{"formula": "Cs2BeO2", "sg": "P21/c", "xc": "HSE06 hybrid DFT", "net spin moment [μB per atom]": 0.0}